Calculated properties

PET-OMat-S (machine-learned potential) run on CuPtFe6 (P4/mmm) finished: lowest optical phonon frequency at Γ (imaginary shown as negative) = 107.8 1/cm
PET-OMat-S (machine-learned potential) run on WAl (P-6m2) finished: lowest optical phonon frequency at Γ (imaginary shown as negative) = 180.7 1/cm
LDA run on Al2Ru (I4/mmm) finished: lowest optical phonon frequency at Γ (imaginary shown as negative) = 256.3 1/cm
PET-OMAD-S (machine-learned potential) run on SnAl (P-6m2) finished: lowest optical phonon frequency at Γ (imaginary shown as negative) = 119.8 1/cm
LDA run on MgGeN2 (R3m), +1% equibiaxial strain in (0001) (remark: doubtful) finished: lowest optical phonon frequency at Γ (imaginary shown as negative) = 168.9 1/cm
PET-OMat-S (machine-learned potential) run on Cd3Y (Fm-3m), under 1 GPa pressure finished: lowest optical phonon frequency at Γ (imaginary shown as negative) = 96.51 1/cm
PET-MAD-S 1.6+D3(BJ) (machine-learned potential) run on β-GaSe, (0001) in-plane biaxial strain of -2.25%, no out-of-plane cell relaxation finished: lowest optical phonon frequency at Γ (imaginary shown as negative) = 19.60 1/cm
LDA run on chalcopyrite GaCuSe2, +0.8% equibiaxial strain in (001) finished: lowest optical phonon frequency at Γ (imaginary shown as negative) = 67.92 1/cm
PET-MAD-S 1.6 (machine-learned potential) run on Ge3Si3N8 (R-3m) finished: lowest optical phonon frequency at Γ (imaginary shown as negative) = 159.6 1/cm
PET-OMat-S (machine-learned potential) run on Hf2SiN3 (C2/m) finished: lowest optical phonon frequency at Γ (imaginary shown as negative) = -281.5 1/cm
PBE run on Pb4SeS3 (Pm-3m), +2.4% biaxial strain in the (001) plane finished: lowest optical phonon frequency at Γ (imaginary shown as negative) = -70.06 1/cm
MACE-MPA-0+D3(BJ) (machine-learned potential) run on PtS2 (P-3m1), +1% uniaxial deformation along [1-100] (remark: doubtful: it relaxed to a cell whose proportions differ from the given one's by over 8%) finished: lowest optical phonon frequency at Γ (imaginary shown as negative) = 274.8 1/cm
PBEsol run on δ-AuSn (P63/mmc), +2% uniaxial strain along [11-20] finished: lowest optical phonon frequency at Γ (imaginary shown as negative) = 52.70 1/cm
PBEsol run on ordered ZnS0.5Se0.5 (P3m1), +1.5% equibiaxial strain in (0001) finished: lowest optical phonon frequency at Γ (imaginary shown as negative) = 33.87 1/cm, mean electronic dielectric constant ε∞ = 6.742, long-wavelength refractive index n∞ averaged over polarisation directions = 2.597
GFN1-xTB (tight binding) run on In2PAs (P-4m2) finished: lowest optical phonon frequency at Γ (imaginary shown as negative) = 33.21 1/cm
MACE-MPA-0 (machine-learned potential) run on GaYO3 (C2/m) finished: lowest optical phonon frequency at Γ (imaginary shown as negative) = 54.37 1/cm